First-principles data

- hexagonal ScHSe (space group No. 187): DFT-r2SCAN V/N 14 A^3/atom
- tetragonal La₂YRh₄Ga₃ intermetallic (space group No. 115): DFT-r2SCAN V/N 20 A^3/atom
- monoclinic Ge₃AsTe₆ (space group No. 11): r2SCAN+rVV10 V/N 29 A^3/atom
- tetragonal Ba₂SrAg₂ intermetallic (space group No. 127): DFT-r2SCAN V/N 39 A^3/atom
- ScHfC (space group Pmmn): DFT-r2SCAN V/N 17 A^3/atom
- triclinic SnCs₃PSe₇ (space group No. 2): r2SCAN+rVV10 V/N 35 A^3/atom
- CsTlSeO4 (space group I-4): r2SCAN+rVV10 V/N 27 A^3/atom
- monoclinic cerium hafnium zirconium phosphide (Ce₃Hf₂ZrP₆) (space group No. 12): DFT-r2SCAN V/N 21 A^3/atom
- monoclinic titanium vanadium selenide (TiVSe₄) (space group No. 12): r2SCAN+rVV10 V/N 21 A^3/atom
- monoclinic AgZn₆Al₂ intermetallic (space group No. 12): DFT-r2SCAN V/N 16 A^3/atom
- CuZn2F6 (space group P42/mnm): DFT-r2SCAN V/N 11 A^3/atom
- orthorhombic strontium cerium scandium oxide (SrCeScO₄) (space group No. 36): r2SCAN+U V/N 15 A^3/atom